First-principles data

When BaRhAu2 (R-3m) is calculated with r2SCAN, the electrical resistivity at 300 K is 29 μΩ-cm.
When ZrNb2N3 (R32) is calculated with r2SCAN, the electrical resistivity at 300 K is 45 μΩ-cm.